| Crystal | System | Theory | Remark | Reaction energy of filling the O vacancy (negative if favourable) (from ½F2, charge 0 when empty and +1 when filled, Fermi level at the conduction band minimum) [eV] | Reaction energy of filling the O vacancy (negative if favourable) (from ½F2, charge +2 when empty and +1 when filled, Fermi level at the conduction band minimum) [eV] |
|---|---|---|---|---|---|
| fluorine-on-oxygen substitutional defect in InGaZnO4 (amorphous, 270 K/ps cooling) | where the host O had one 1.82 Å bond to Ga and two bonds to In of 2.13 and 2.18 Å | r²SCAN | a learned potential made the glass; not checked against measurements; one site in one model | -4.79 | -4.61 |